First-principles data

When Mn(OH)Cl in Pnma, #62 is calculated with r2SCAN+U+rVV10, the density is 3.17 g/cm³ and the energy above competing phases is -26 meV/atom.

When BaB2C4 in Ama2 is calculated with DFT-r2SCAN, the density is 3.69 g/cm³, the cohesive energy is 6.71 eV/atom and the states at Fermi level is 0.00 per eV per atom.

We ran r2SCAN+U+rVV10 on Na2Mn5Cl12 in Pm and found that its density is 2.64 g/cm³ and its energy above competing phases is 24 meV/atom.

When PbHgF$_{4}$ in I4$_{1}$/amd, #141 is calculated with r2SCAN+rVV10, the density is 8.69 g/cm³, the energy above competing phases is 2 meV/atom and the cohesive energy is 3.35 eV/atom.

When K$_{3}$Fe$_{2}$O$_{4}$ in Fddd, #70 is calculated with DFT-r2SCAN, the density is 3.45 g/cm³ and the cohesive energy is 4.16 eV/atom.

When tetragonal Heusler Pt$_{2}$MnGa is calculated with DFT-PBE, the density is 14.21 g/cm³, the energy above competing phases is 54 meV/atom, the cohesive energy is 4.89 eV/atom and the states at Fermi level is 0.28 per eV per atom.

When CaCuP in P6$_{3}$/mmc, #194 is calculated with r2SCAN+rVV10, the density is 4.11 g/cm³, the energy above competing phases is -125 meV/atom and the cohesive energy is 4.30 eV/atom.

We ran r2SCAN+rVV10 on Cs$_{4}$BiH in Cmc2$_{1}$, #36 and found that its density is 4.52 g/cm³, its energy above competing phases is 15 meV/atom and its cohesive energy is 1.78 eV/atom.

When Pt$_{5}$Ga$_{3}$ in Pbam, #55 is calculated with DFT-PBE, the density is 16.07 g/cm³, the energy above competing phases is 18 meV/atom, the cohesive energy is 4.99 eV/atom and the states at Fermi level is 0.33 per eV per atom.

We ran DFT-PBE on LiIrSn$_{4}$ in I422, #97 and found that its density is 8.95 g/cm³, its energy above competing phases is 120 meV/atom, its cohesive energy is 3.78 eV/atom and its states at Fermi level is 0.47 per eV per atom.

When LiCaIr in P6$_{3}$/mmc, #194 is calculated with DFT-r2SCAN, the density is 7.11 g/cm³, the cohesive energy is 3.61 eV/atom and the states at Fermi level is 0.09 per eV per atom.

When baddeleyite-type HfO$_{2}$ is calculated with r2SCAN+rVV10, the density is 10.20 g/cm³ and the cohesive energy is 7.99 eV/atom. Experiment gives HfO2 (P21/c) a density of 10.108 g/cm³ (monoclinic, baddeleyite type, 298 K, X-ray density) and a cohesive energy of 7.6959 eV per atom (monoclinic, 0 K).